Computed values

DFT-r2SCAN predicts that rhenium substituting for scandium in zircon-type scandium vanadate (substitution level 1/6) (remark: doubtful) has an energy of substitution of 8.70 eV.